First-principles data

* In2Se in #11: r2SCAN meta-GGA bulk modulus B0 38 GPa
* W3Mo2Ni in #38: EAM (force field) bulk modulus B0 245 GPa
* Y2ZnIn in #123: DFT (PBEsol) bulk modulus B0 67 GPa
* CsKPb2Br6 in #38: DFT (PBEsol) bulk modulus B0 18 GPa
* Se in #221: WC bulk modulus B0 79 GPa; vs experiment: Se (P3121): bulk modulus 8.3 GPa (298 K)
* MgCdZn3Te5 in #8: PET-OMAD-S (machine-learned potential) bulk modulus B0 43 GPa
* ZrSnS3Se in #31: PET-OMat-S+D3(BJ) (machine-learned potential) bulk modulus B0 37 GPa
* Ga12Sn3Sb6Te2S in #42: r2SCAN meta-GGA bulk modulus B0 48 GPa
* Co2Ag5Al in P4mm: MACE-MPA-0 (machine-learned potential) bulk modulus B0 102 GPa
* YTi6Sn4 in #166: PET-OMat-S (machine-learned potential) bulk modulus B0 95 GPa
* Ti4Au4Al3In in Imm2: r2SCAN meta-GGA bulk modulus B0 139 GPa
* Y2SnS in #141: DFT (PBEsol) bulk modulus B0 73 GPa